Simulation summary

Compound & Space group & System & Method & Remark & Result \\
\hline
silicon diselenide (SiSe₂) & Fd3̄m & - & AM05 & - & density of states within about 0.2 eV of the Fermi level 0.913 states/eV per atom \\
Fe₂MnPdNi₄ & P4/mmm & - & HSE03 & - & density of states within about 0.2 eV of the Fermi level 0.449 states/eV per atom; spin polarisation near the Fermi level -49.80 %; largest spin moment on one atom 3.746 μB \\
Ca3Ag4In2 & C2/m & +2.4% uniaxial strain along [100], other dimensions held & DFT-PBEsol & - & density of states within about 0.2 eV of the Fermi level 0.581 states/eV per atom; energy relative to the unstrained cell 2.757 meV/atom; uniaxial stress, positive in tension 1.467 GPa \\
Mg2Ag3Cd3 & P-6m2 & +1.6% uniaxial strain along [1-100] & DFT-PBEsol & - & density of states within about 0.2 eV of the Fermi level 0.303 states/eV per atom; energy relative to the unstrained cell 1.277 meV/atom; uniaxial stress, positive in tension 1.449 GPa \\
MgIn₂ & I4/mmm & - & r2SCAN+rVV10 & - & density of states within about 0.2 eV of the Fermi level 0.376 states/eV per atom; mean Fermi velocity 12.26 10⁵ m/s \\
AgAlOSe & P4/nmm & - & r2SCAN+rVV10 & - & density of states within about 0.2 eV of the Fermi level 0.123 states/eV per atom \\
TaPd & P4/nmm & +1% strain applied along the [100] axis & WC & - & density of states within about 0.2 eV of the Fermi level 0.565 states/eV per atom; mean Fermi velocity 4.408 10⁵ m/s \\
Yb₂PdPtSb₂ & P4̄m2 & - & DFT (r2SCAN) & doubtful: the average over energy may be far from the value at the Fermi level itself, and can even change the other way & density of states within about 0.2 eV of the Fermi level 5.654 states/eV per atom \\